First-principles data

YScAu2Ge2 (P3m1)
functional: HSE06
calculated E_g: 0.00 eV

LaYCrN₄ (P2₁/m, #11)
functional: HSE06
calculated E_g: 2.41 eV

Zr₆SnTe (Pm-3, #200)
functional: r²SCAN
calculated E_g: 0.00 eV

NiPdPtSn (P4/nmm)
functional: HSE06
calculated E_g: 0.00 eV

SrSn(PO₄)₂ (C2/m, #12)
functional: HSE06
calculated E_g: 5.76 eV
measured: SrSn(PO4)2 (phase not stated): optical gap = 3.76 eV (UV absorption edge, UV-Vis absorption)

Ca2LuBiO6 (P21/c)
functional: HSE06
calculated E_g: 3.74 eV

Li₅PS₄Cl₂ (Amm2, #38)
functional: r²SCAN
calculated E_g: 3.12 eV

AgMnF₆ (I4/mmm, #139)
functional: HSE06
calculated E_g: 1.93 eV

HfNiIrIn (F-43m, #216)
functional: HSE06
calculated E_g: 0.49 eV

RbAgO (I4/mmm, #139)
functional: r²SCAN
calculated E_g: 1.85 eV

Sc₅HfCu₆ (Cmmm, #65)
functional: r²SCAN
calculated E_g: 0.00 eV

Cs2PaS3 (Cmcm)
functional: HSE06
calculated E_g: 1.87 eV

GaGe₂Si (I-42d, #122)
functional: HSE06
calculated E_g: 0.00 eV

Ba₉In₄H (I4/m, #87)
functional: r²SCAN
calculated E_g: 0.00 eV

FrCdAuS₂ (Cmme, #67)
functional: r²SCAN+rVV10
calculated E_g: 2.42 eV

Mg₄SnSi (R-3m, #166)
functional: HSE06
calculated E_g: 0.26 eV